Calculated properties

Formula  Symmetry  System  Theory  Remark  Result
Nb6Mn3O11  P-3m1  neutral Ar interstitial, 40-atom cell, from the pure elements  r²SCAN-L  not the ground state; doubtful: it includes the strain energy of another functional's geometry  formation energy 5.37 eV
Ta5Nb3  P4/mmm  (110) surface, 9.3 Å film  DFT (r2SCAN)  -  E$_{vac}$ − E$_{F}$ 4.74 eV
AgAu$_{5}$In$_{4}$Sb$_{4}$  P$\bar{1}$  -  vdW-DF-C09  doubtful: it includes the strain energy of another functional's geometry  E$_{form}$ -0.02 eV atom⁻¹
TiCuAl  I4mm  neutral vacant titanium site ($\mathrm{Va_{Ti}}$), 27-site supercell  DFT (r2SCAN)  -  density of states within about 0.4 eV of the Fermi energy 0.673 states/eV per atom
NbAu$_{2}$  P6/mmm  silicon substituting for gold ($\mathrm{Si_{Au}}$), 1 in every 18 substituted  DFT (r2SCAN)  -  length of lattice vector a 4.632 angstrom; c 2.763 angstrom; mean distance between the dopant and its 11 nearest neighbours 2.831 angstrom; relative change in volume per atom -0.565 %
TiAgCu4  F-43m  Au substituting for Cu, 1 in 16  vdW-DF-cx  doubtful: it includes the strain energy of another functional's geometry  energy of substitution 0.15 eV
Ni$_{6}$Au$_{2}$Sn$_{4}$BiSb  P1  -  HISS  -  V/N 17.2 Å3/atom
Sr$_{2}$Ir$_{2}$InSi  P4mm  neutral antisite iridium on the indium sublattice ($\mathrm{Ir_{In}}$), 24-site supercell  DFT (r2SCAN)  -  average outward displacement of the defect's nearest neighbors -0.102 angstrom; maximum host-atom displacement Δr$_{max}$ 0.189 angstrom
MoCo$_{2}$Ni  I$\bar{4}$m2  -  DFT-PBEsol  -  C$_{12}$ 229.0 GPa; C$_{13}$ 203.2 GPa; C$_{33}$ 403.9 GPa; C$_{44}$ 164.2 GPa; highest spin magnetic moment among all atomic sites 0.712 Bohr magnetons; Poisson's ratio (Voigt–Reuss–Hill average) 0.296
wurtzite InP  P63mc  Ta substituting for In, 1 in 18  SOGGA  doubtful: the moment doesn't fit the electron count, so bands are partly filled on this k-mesh  net spin magnetization integrated over the cell 1.75 Bohr magnetons; highest spin magnetic moment among all atomic sites 0.876 Bohr magnetons
Rh3NiGa2  P-3m1  (11-20) surface, 8.4 Å film  MACE-MPA-0 (machine-learned potential)  -  specific surface energy 1.65 J/m²
ScPd5Ag2  I4/mmm  -  MACE-MPA-0 (machine-learned potential)  -  lowest zone-center optical phonon frequency (negative if imaginary) 82.65 1/cm
ScBi$_{2}$S$_{4}$Br  C2/m  neutral antisite sulfur on the bromine sublattice ($\mathrm{S_{Br}}$), 48-site supercell  DD-r²SCANH  doubtful: differences from other cells or methods may come from unequal k-meshes, smearings or other settings  highest spin magnetic moment among all atomic sites 0.868 Bohr magnetons
NiAs-type AuSn  -  -  SCAN  -  density of states within about 0.4 eV of the Fermi energy 0.325 states/eV per atom
Cu2In2Se3S  C2  -  PET-OMat-S (machine-learned potential)  -  E$_{form}$ -0.45 eV atom⁻¹
CoMoP$_{2}$  P6$_{3}$/mmc  -  hybrid DFT (HSE06)  doubtful: it includes the strain energy of another functional's geometry  E$_{form}$ -0.59 eV atom⁻¹